Simulation summary

When monoclinic Ta4Te5Se3 (Cm, #8) is calculated with rVV10 (remark: doubtful: the cell and its end members may not have kept one structure), the energy of mixing from TaSe2 and TaTe2 in the P-3m1 structure is 7.647 meV/atom.